Within MACE-MPA-0 (machine-learned potential), monoclinic VAu2Ag6 (space group C2/m) (remark: not the ground state) is found to have a bulk elastic modulus of 90 GPa.

Within MACE-MPA-0 (machine-learned potential), monoclinic Mg3Sc2Co2 (space group C2/m) is found to have a bulk elastic modulus of 58 GPa.

Within PBEsol, cubic Be4FeSn (space group F-43m) is found to have a bulk elastic modulus of 154 GPa.

MnPd7 (space group Cmmm) was studied in PET-OMat-S (machine-learned potential), where its bulk elastic modulus equals 131 GPa.

Within PBEsol, Ca2In (space group P-62m) is found to have a bulk elastic modulus of 30 GPa.

trigonal W2ZrS5Te (space group P3m1) was studied in GFN1-xTB (tight binding) (remark: doubtful: it relaxed to a cell whose proportions differ from the given one's by over 8%), where its bulk elastic modulus equals 62 GPa.

orthorhombic PtPd2Ga (space group Fmmm) was studied in PET-MAD-S 1.6 (machine-learned potential), where its bulk elastic modulus equals 167 GPa.

Within BEEF-vdW, rhombohedral Mg4PdHg2 (space group R-3m) is found to have a bulk elastic modulus of 47 GPa.

Within PBEsol, orthorhombic B4PAsSb2 (space group Amm2) (at 1 GPa) is found to have a bulk elastic modulus of 130 GPa.

Within r2SCAN, orthorhombic Ca2CdO3 (space group Immm) is found to have a bulk elastic modulus of 125 GPa.

Within r2SCAN, tetragonal Fe3Ni (space group P4/mmm) is found to have a bulk elastic modulus of 191 GPa.

PtPd3P (space group C2/m) was studied in PET-MAD-S 1.6 (machine-learned potential), where its bulk elastic modulus equals 162 GPa.

Within PBEsol, rhombohedral LuAlB2O6 (space group R-3) is found to have a bulk elastic modulus of 184 GPa.

Within PBEsol, tetragonal Ti3Ru5 (space group P4/mmm) is found to have a bulk elastic modulus of 247 GPa.

tetragonal Nb3Al2 (space group P4/mbm) was studied in PET-MAD-S 1.6 (machine-learned potential), where its bulk elastic modulus equals 146 GPa.

orthorhombic Hf15Co (space group Cmmm) was studied in SevenNet-0 (machine-learned potential), where its bulk elastic modulus equals 98 GPa.